Computed values

HSE run on fergusonite lutetium orthotantalate (C2/c), yttrium at the lutetium position, 1/4 substitution finished: ΔE_sub = -0.27 eV
GGA-PBEsol run on Mg2Pd5P2 (P4/mmm), Au substituting for Pd (14-fold site), 1 in 20 finished: ΔE_sub = 0.27 eV
PBEsol+D3(BJ) run on Al₃Ga₂P₃Sb₂ (Cm), zinc at the gallium position (site 1 of 2), 1/6 substitution (remark: doubtful: it includes the strain energy of another functional's geometry) finished: ΔE_sub = 0.48 eV
HSE run on α-lead monoxide, cadmium at the lead position, 1/16 substitution (remark: doubtful: it includes the strain energy of another functional's geometry) finished: ΔE_sub = 0.89 eV
HSE run on Ti₆Ir₇Al₁₆ intermetallic (Fm3̄m), cadmium at the aluminum position (13-fold site), 1/16 substitution finished: ΔE_sub = 2.03 eV
r²SCAN run on hafnium zirconium molybdenum carbide (HfZr₃MoC₅) (R3m), fluorine at the carbon position (site 3 of 5), 1/15 substitution finished: ΔE_sub = -3.48 eV
GGA-PBEsol run on Mg5VO6 (C2/m), F substituting for O (site 2 of 2), 1 in 18 finished: ΔE_sub = 2.40 eV
r²SCAN run on sodalite-type C4A3, nickel at the aluminum position, 1/12 substitution finished: ΔE_sub = 6.66 eV
rVV10 run on zirconium titanium telluride (ZrTiTe₄) (P2/m), nickel at the titanium position, 1/4 substitution finished: ΔE_sub = 2.33 eV
GGA-PBEsol run on strontium mononitride (C2/m), phosphorus at the nitrogen position (6-fold site), 1/16 substitution finished: ΔE_sub = -0.10 eV
GGA-PBEsol run on thortveitite-type scandium digermanate (C2/m), gallium at the germanium position, 1/6 substitution finished: ΔE_sub = 2.06 eV
HSE run on Ti₈Ta₂Rh intermetallic (P1̄), niobium at the titanium position (next to 1 Rh, 1 Ta and 9 Ti), 1/24 substitution finished: ΔE_sub = 0.22 eV
rVV10 run on Pt₄TiS₃Se₇ (P3m1), phosphorus at the sulfur position (site 1 of 3), 1/9 substitution finished: ΔE_sub = 0.49 eV
PET-OMat-S (machine-learned potential) run on Cd₃SSe₂ (P31m), arsenic at the selenium position (site 2 of 2), 1/12 substitution finished: ΔE_sub = 1.63 eV
TM run on high-pressure clinoenstatite (MgSiO3) (C2/c), C substituting for O (4-fold site), 1 in 24 (remark: doubtful: it includes the strain energy of another functional's geometry) finished: ΔE_sub = 8.87 eV
DFT-LDA run on rubidium potassium sodium antimonide (RbKNaSb) (F4̄3m), bismuth at the antimony position, 1/8 substitution (remark: doubtful: it includes the strain energy of another functional's geometry) finished: ΔE_sub = 0.11 eV